DFT results

When one N2 molecule in silicon-rich a-SiN:H ([H] = 13 at.%, cell composition Si52N56H16) is calculated with r2SCAN on r2SCAN+rVV10 geometries (remark: not checked against measurements; the glass is a bond-switching model; for the intact gas, which may also react with the glass; may be too low, as a cell with no path isn't counted; in some cells the gas reacts beyond the saddle, or the gas is partly an ion, which semilocal DFT favours), the barrier to permeation (highest point of the easiest path through the glass, relative to the free gas, median over 3 cells) is 4.62 eV and the barrier to diffusion (highest point of the easiest path through the glass, relative to the lowest site, median over 3 cells) is 4.50 eV.
We ran PBE0-D3(BJ) on r2SCAN+rVV10 geometries on one CO2 molecule in TiSi2O6 with an amorphous structure (at one cell's bottleneck, in a ring of 1 Ti, 7 Si and 8 O atoms, centred 1.98 Å from the nearest atom of the undisturbed glass, closest contact C to O 2.42 Å) (remark: not checked against measurements; a learned potential made the glass; for the intact gas, which may also react with the glass) and found that its barrier to permeation (highest point of the easiest path through the glass, relative to the free gas) is 1.13 eV and its barrier to diffusion (highest point of the easiest path through the glass, relative to the lowest site) is 1.52 eV.
When one CO molecule in GeSe2 with an amorphous structure is calculated with r2SCAN+rVV10 (remark: not checked against measurements; a learned potential made the glass; in some cells a lower path may be missing, or one of the path's saddles is unconfirmed, so the barrier may be too low, or what the saddle joins is unconfirmed, or the top is approximate, as no saddle converged), the barrier to permeation (highest point of the easiest path through the glass, relative to the free gas, median over 5 cells) is 0.51 eV and the barrier to permeation with zero-point energy (highest point of the easiest path through the glass, relative to the free gas, median over 5 cells) is 0.54 eV.
When one CO molecule in As2Se3 with an amorphous structure is calculated with r2SCAN on r2SCAN+rVV10 geometries (remark: not checked against measurements; a learned potential made the glass; in some cells a lower path may be missing, or one of the path's saddles is unconfirmed, so the barrier may be too low), the barrier to permeation (highest point of the easiest path through the glass, relative to the free gas, median over 5 cells) is 1.10 eV and the barrier to diffusion (highest point of the easiest path through the glass, relative to the lowest site, median over 5 cells) is 0.95 eV.
We ran r2SCAN+rVV10 on one He atom in SnO2 with an amorphous structure (at one cell's bottleneck, in a ring of 4 Sn and 4 O atoms, centred 1.56 Å from the nearest atom of the undisturbed glass, closest contacts He to O 1.96 Å and He to O 2.04 Å) (remark: not checked against measurements; a learned potential made the glass) and found that its barrier to permeation (highest point of the easiest path through the glass, relative to the free gas) is 1.78 eV, its barrier to diffusion (highest point of the easiest path through the glass, relative to the lowest site) is 1.51 eV and its zero-point correction to the barrier to permeation is 0.08 eV.
We ran rev-vdW-DF2 on r2SCAN+rVV10 geometries on one Kr atom in InGaZnO4 with an amorphous structure (at one cell's bottleneck, in a ring of 3 Ga, 2 In, 1 Zn and 6 O atoms, centred 0.95 Å from the nearest atom of the undisturbed glass, closest contact Kr to Zn 2.45 Å) (remark: not checked against measurements; a learned potential made the glass; bonds of the glass change; one of the path's saddles is unconfirmed, so the barrier may be too low; a lower path may be missing) and found that its barrier to permeation (highest point of the easiest path through the glass, relative to the free gas) is 4.53 eV.
We ran PBE0-D3(BJ) on r2SCAN+rVV10 geometries on one N2 molecule in La2Si2O7 with an amorphous structure (at one supercell's bottleneck, with a closest N–O contact of 2.44 Å and its centre 1.68 Å from the nearest atom of the empty host) (remark: not checked against measurements; a learned potential made the glass; bonds of the glass change; what the saddle joins is unconfirmed; the barrier is only a lower bound for its path; one of the path's saddles is unconfirmed, so the barrier may be too low) and found that its barrier to permeation (highest point of the easiest path through the glass, relative to the free gas) is 2.16 eV and its barrier to diffusion (highest point of the easiest path through the glass, relative to the lowest site) is 1.90 eV.
When one Ar atom in amorphous Na2Si2O5 (at one cell's bottleneck, in a ring of 2 Na, 4 Si and 6 O atoms, centred 2.13 Å from the nearest atom of the undisturbed glass, closest contact Ar to Na 2.53 Å) is calculated with r2SCAN+rVV10 (remark: not checked against measurements; a learned potential made the glass; bonds of the glass change), the barrier to permeation (highest point of the easiest path through the glass, relative to the free gas) is 1.65 eV, the barrier to diffusion (highest point of the easiest path through the glass, relative to the lowest site) is 1.38 eV and the zero-point correction to the barrier to permeation is 0.03 eV.
When one NH3 molecule in glassy SiO_x at x = 1.75 (Si40O70 structural model) (at one cell's bottleneck, in a ring of 8 Si and 8 O atoms, centred 2.12 Å from the nearest atom of the undisturbed glass, closest contact H to O 2.26 Å) is calculated with r2SCAN+rVV10 (remark: not checked against measurements; the glass is a bond-switching model), the barrier to permeation (highest point of the easiest path through the glass, relative to the free gas) is 0.60 eV, the barrier to diffusion (highest point of the easiest path through the glass, relative to the lowest site) is 1.29 eV and the zero-point correction to the barrier to permeation is 0.11 eV.